reaction Mo((CH3)3CN)2(N(CH3)2)2(g) + 3/4 NH3(g) → Mo(s) + 5/2 CH3C(CH3)NH(g) + 2 HN(CH3)2(g) + 1/4 CH3CN(g) by RPBE//rev-vdW-DF2 (remark: this method missed its lab check, putting depositions too far uphill) → reaction energy without zero-point or thermal corrections 0.97 eV, free energy change of the reaction at 200 °C, 1 bar of each gas -1.60 eV, free energy change of the reaction at 300 °C, 1 bar of each gas -2.10 eV, free energy change of the reaction at 400 °C, 1 bar of each gas -2.59 eV
gas-phase reaction Rh(EtCp)(cod) → Rh(cyclo[C(CH2)CHCHCHCH])(cod) + CH3, cod: 1,5-cyclooctadiene by ωB97M(2)//PBE0-D3(BJ) (remark: not checked against measurements) → heat of reaction, ΔH, at 298 K 339.2 kJ/mol